{"formula": "rutile-type SiO₂(0 0 1)", "case": "4.0 Å slab", "xc": "DFT-PBE", "ionization potential (IP) [eV]": 7.02, "observed": "SiO2 (amorphous): ionisation energy = 9.4 eV"}
{"formula": "trigonal In₂AlAs₃(112̄0)", "sg": "#156", "case": "8.5 Å slab", "xc": "revPBE", "ionization potential (IP) [eV]": 5.00}
{"formula": "Cd2PI", "sg": "P3m1", "case": "(11-20) surface, 10.9 Å film", "xc": "DFT-PBEsol", "ionization potential (IP) [eV]": 5.01}
{"formula": "trigonal PtS₂", "sg": "#164", "case": "sheet, 1-layer", "xc": "r²SCAN+rVV10", "ionization potential (IP) [eV]": 6.67}
{"formula": "InGa2As3", "sg": "P3m1", "case": "(11-20) surface, 6.3 Å film", "xc": "DFT-PBE", "ionization potential (IP) [eV]": 5.00}
{"formula": "orthorhombic InGaS₂(1 0 0)", "sg": "#31", "case": "5.7 Å slab", "xc": "DFT-PBEsol", "ionization potential (IP) [eV]": 5.60}
{"formula": "β-Ga2O3", "sg": "C2/m", "case": "(100) surface, 18.2 Å film", "xc": "DFT (LDA)", "ionization potential (IP) [eV]": 7.39}
{"formula": "orthorhombic Sb₂Te₃", "sg": "#62", "case": "sheet, 1-layer", "xc": "HSE06@PBE", "ionization potential (IP) [eV]": 5.03}
{"formula": "rock-salt PbSe(0 0 1)", "case": "15.5 Å slab", "xc": "PBE0@PBE", "ionization potential (IP) [eV]": 5.17}
{"formula": "Hf2S3Se", "sg": "Cm", "case": "sheet, 1 layer", "xc": "PBE0@PBE", "ionization potential (IP) [eV]": 6.91}
{"formula": "beta-Ga2Se3", "sg": "Cc", "case": "(010) surface, 18.0 Å film", "xc": "HSE06@PBE", "ionization potential (IP) [eV]": 6.01}
{"formula": "B1 AlN(1 1 0)", "case": "21.5 Å slab", "xc": "LAK", "ionization potential (IP) [eV]": 4.72, "observed": "AlN (P63mc): ionisation energy = 9.5 eV (air-exposed epitaxial film, unchanged after sputter and anneal, synchrotron ARUPS)"}